DFT results

## one Mn atom on a free-standing octahedral (1T) ZrS2 monolayer missing one S atom from its upper face, at the energy maximum along the penetration reaction coordinate
r2SCAN+rVV10 results
remark: the spin state depends on the k-mesh
local magnetic moment on the Mn atom from Hirshfeld partitioning: 3.98 μ_B
total magnetic moment: 3 μ_B

## single Mn atom on S-deficient freestanding monolayer 1T-HfS2, with a closest pair of S atoms removed from the top and bottom surfaces, at the energy maximum along the penetration reaction coordinate
r2SCAN+rVV10 results
remark: the spin state depends on the k-mesh
local magnetic moment on the Mn atom from Hirshfeld partitioning: 3.95 μ_B
total magnetic moment: 3 μ_B